Simulation summary

compound	space group	method	remark	net moment [μB/atom]	expt.
GaSbTe	Pnma	r2SCAN meta-GGA	-	0.00	-
BaSrCaH$_{4}$Br$_{2}$	P4/nmm	r2SCAN meta-GGA	-	0.00	-
GaAl3O6	R3	r2SCAN meta-GGA	-	0.00	-
Sc$_{3}$RuBr$_{4}$	P2$_{1}$/m	r²SCAN+rVV10	-	0.00	-
LaPS	Pnma	r²SCAN+rVV10	-	0.00	-
Sc$_{4}$Ge$_{7}$Cl	Cmcm	r²SCAN+rVV10	-	0.00	-
Pa$_{2}$CCl	R$\bar{3}$m	r²SCAN+rVV10	the magnetic order is undecided	0.06	-
LiReAl2	P4/mmm	r2SCAN meta-GGA	-	0.00	-
Hf4Nb4TlSi8Sb4Te4	Cmmm	r²SCAN+rVV10	-	0.00	-
CuMg$_{2}$O$_{3}$	P4/nmm	r²SCAN+U+rVV10	-	0.00	-
Rh2TiSn	Fm-3m	r2SCAN meta-GGA	the magnetic order is undecided	0.25	-
Ni$_{2}$Ir$_{3}$Zn$_{3}$	Amm2	r2SCAN meta-GGA	the magnetic order is undecided	0.08	-
CoNi	R$\bar{3}$m	r2SCAN meta-GGA	-	1.26	CoNi (Fm-3m): saturation moment per atom 1.2 μB (extrapolated to 0 K and infinite field, magnetic induction)
In$_{2}$AlN$_{3}$	Cmc2$_{1}$	r2SCAN meta-GGA	-	0.00	-
Cs2ThRu4Si2P2	I4/mmm	r²SCAN+rVV10	-	0.00	-
BaSn3	P63/mmc	r2SCAN meta-GGA	-	0.00	-